BaLa$_2$O$_4$ (space group R-3m) | r2SCAN+U | D$_{calc}$ 6.37 g/cm³ | E$_{compound}$ − E$_{competing}$ phases 15 meV/atom
Cs$_3$Na$_9$(BO$_3$)$_4$ (space group P1) | r²SCAN | V/N 14 Å³/atom
Y11Al23Ge2N36 (space group P1) | an optimally tuned hybrid (PBE-based) | short-range HFX fraction α$_{SR}$ (tuned) 23.7 % | spread of the Wannier function used for tuning 9.56 Å²
Hf$_2$Si$_3$Te (space group Cmcm) | r2SCAN+rVV10 | V/N 19 Å³/atom
Y3IrTe2 (space group C2/m) | r²SCAN | formation energy from the elements -1.4 eV/atom
CuCo$_2$O$_3$(OH) (space group Pmn2$_1$) | r2SCAN+U | formation energy from the elements -1.1 eV/atom
NpB$_2$ (space group P6/mmm) | r²SCAN | shear modulus μ 167 GPa | Young's modulus of elasticity 372 GPa
Ti$_4$Nb$_4$Pt$_9$ (space group I4mm) | PBEsol | formation energy from the elements -0.8 eV/atom